DFT results

Crystal & Symmetry & Theory & Theoretical band-gap energy [eV] \\
\hline
PtPdSe4 & P21/c & HSE & 1.04 \\